First-principles data

Within optB88-vdW//rev-vdW-DF2, CF* → C* + F* on Ru(0001) (remark: not checked against measurements) is found to have a reaction energy at infinite separation of the adsorbed species of -0.36 eV. The etch step (*O)2SiF2 + HF(g) + HF(g) → (*O)SiF3 + *OH + HF(g) (HF breaking the Si-O back bond, with a second HF as the proton's relay) on amorphous SiO2 with an areal fluorine density of 4.1 atoms/nm² (cleavage of the 1.61 Å bond of the Si initially coordinated by F at 1.56 and 1.58 Å and O at 1.60 and 1.61 Å, cell area 1.45 nm²) was studied in r2SCAN+rVV10 (remark: not checked against measurements; one patch of a glass that a learned potential made; one site of one small amorphous model; the surface is metastable, as it has a lower form), where its energy of the separated products relative to the separated reactants equals -0.39 eV, its ΔE (separated reactants → adsorbed products) equals -0.90 eV and its E_des of the gaseous product equals 0.51 eV. Within r2SCAN+rVV10//rev-vdW-DF2, the splitting of surface-bound SiH2N(C(CH3)(NCH3))(CH3) into surface-bound SiHN(C(CH3)(NCH3))(CH3) and one hydrogen adatom on the (111) face of iridium (remark: not checked against measurements) is found to have a reaction energy at infinite separation of the adsorbed species of -0.96 eV. Within HSE06-D3(BJ)//r2SCAN+rVV10, the reaction C5H9O2* + H* → tBuCOOH at a full inhibitor layer of pivalic acid (bound by tBuCOOH + NH2* → C5H9O2* + NH3; 3.4 per nm²) on amorphous Si3N4 with 4.3 NH2 and 4.3 NH per nm² (1.16 nm² cell) (remark: r2SCAN+rVV10 missed its lab check on layers' densities and losses; its edge-sharing tetrahedra may be unusually reactive; one patch of a glass that a learned potential made; the slab has a lower form) is found to have a heat of reaction at the DFT energy level (ΔE), to adsorbed products of 1.67 eV, a reaction energy including product desorption of 3.92 eV and an energy of desorption of the volatile product of 2.25 eV. Within RPBE//r2SCAN+rVV10, the reaction C6H9* + H2 → hexyne + H* at a full inhibitor layer of 3-hexyne (bound by hexyne → C6H9* + ½ H2; 3.4 per nm²) on bare W(110) (1.48 nm² cell) (remark: r2SCAN+rVV10 missed its lab check on layers' densities and losses) is found to have a reaction energy from the separated reactants to the adsorbed products of -0.82 eV, an energy of the separated products relative to the separated reactants of 0.37 eV and an energy of desorption of the volatile product of 1.20 eV. Within rev-vdW-DF2, the reaction Al(N(CH3)2)F2* → Al(N(CH3)2)F* + F* on Al/Rh-terminated RhAl(110) (remark: this method puts whole depositions too far uphill) is found to have a reaction energy at infinite separation of the adsorbed species of 0.66 eV. Within RPBE//rev-vdW-DF2, the reaction NiCl2* + SiH3* → NiCl* + SiH3Cl* on Ni-terminated δ-Ni2Si(100) (axes b < a < c) (remark: this method puts whole depositions too far uphill) is found to have a reaction energy at infinite separation of the adsorbed species of 0.31 eV. Within r2SCAN+rVV10//rev-vdW-DF2, *Si3H8 decomposition to *SiH3SiH2 + *SiH3 over the Ni/Si-terminated (010) facet of NiSi (lattice constants b < a < c) (remark: not checked against measurements; an adsorbate has partly split; a pose with a barely broken bond is lower) is found to have a reaction energy at infinite separation of the adsorbed species of -0.90 eV. the reaction CHCCHCHCCH* → CHCCHCHCC* + H* on Mo(111) was studied in optB88-vdW//rev-vdW-DF2 (remark: not checked against measurements), where its reaction energy at infinite separation of the adsorbed species equals -0.26 eV. Within r2SCAN+rVV10//rev-vdW-DF2, HI* → H* + I* on Ru/Si-terminated CsCl-type RuSi(110) (remark: not checked against measurements) is found to have a reaction energy at infinite separation of the adsorbed species of -1.32 eV. The reaction [C6H6N]* + Hf(OtBu)4 → OtBu* + [C6H6N]Hf(OtBu)3 (Hf(OtBu)4 = tetrakis(tert-butoxo)hafnium) at a full inhibitor layer of aniline (bound by aniline + OH* → C6H6N* + H2O; 4.2 per nm²), less one molecule per cell, on a-HfO2 (6.7 OH/nm²) (1.19 nm² periodic slab model) was studied in ωB97M-V//r2SCAN+rVV10 (remark: not checked against measurements; one patch of a glass that a learned potential made), where its reaction energy from the separated reactants to the adsorbed products equals 0.07 eV and its energy of the separated products relative to the separated reactants equals 0.17 eV. Within optB88-vdW//r2SCAN+rVV10, the reaction [CH3O]* + Ru(PhEt)(Et-chd) → [CH3O]Ru(PhEt)* + Et-chd (Ru(PhEt)(Et-chd) = (1-ethyl-1,4-cyclohexadiene)(ethylbenzene)ruthenium) at a full inhibitor layer of trimethoxy(propyl)silane (bound by Si(nPr)(OMe)3 → SiC5H13O2* + CH3O*; 1.7 per nm²), less one molecule per cell, on clean TiN(100) surface (1.78 nm² periodic slab model) (remark: not checked against measurements; a spectator ligand has slipped on or left its metal) is found to have a reaction energy from the separated reactants to the adsorbed products of 0.91 eV. The reaction O-H* + MoO2Cl2 → O-MoOCl2(OH)* on m-ZrO2(-111) hydroxylated with 4.5 bridging OH nm⁻² (1.33 nm² periodic slab model) was studied in HSE06-D3(BJ)//r2SCAN+rVV10 (remark: not checked against measurements), where its reaction energy from the separated reactants to the adsorbed products equals -2.82 eV. the elementary step Hf(NH2)I2* → Hf(NH2)I* + I* at the Hf/N-terminated (100) surface of HfN was studied in optB88-vdW//rev-vdW-DF2 (remark: this method puts whole depositions too far uphill; the program warned about an electronic state), where its reaction energy at infinite separation of the adsorbed species equals -0.09 eV. Within rev-vdW-DF2, *CH3CC → *CH2CC + *H over Co(0001) (remark: not checked against measurements) is found to have a reaction energy at infinite separation of the adsorbed species of 0.25 eV. the reaction CHCHCCH* → CHCCHC* + H* on Cu(111) was studied in r2SCAN+rVV10//rev-vdW-DF2 (remark: not checked against measurements), where its reaction energy at infinite separation of the adsorbed species equals 0.95 eV.